Crystal, Symmetry, Functional, Calculated band gap [eV], expt.
ferroelectric LiTaO3, R3c, LAK, 4.6, band gap = 4.7 eV